Calculations on the reaction [C2H5O]* + Hf(NEtMe)4 → NEtMe* + [C2H5O]Hf(NEtMe)3 (Hf(NEtMe)4 = tetrakis(ethylmethylamido)hafnium) at a full inhibitor layer of ethanol (bound by EtOH → C2H5O* + ½ H2; 5.7 per nm²), less one molecule per cell, on bare Ru(0001) (1.57 nm² cell) with rev-vdW-DF2//r2SCAN+rVV10 (remark: not checked against measurements) yield a reaction energy from the separated reactants to the adsorbed products of -0.08 eV. With rev-vdW-DF2, we obtain for MoF* + H* → Mo* + HF* on Mo(111) (remark: this method puts whole depositions too far uphill) a surface reaction energy ΔE, each adsorbate in its own cell of 1.81 eV.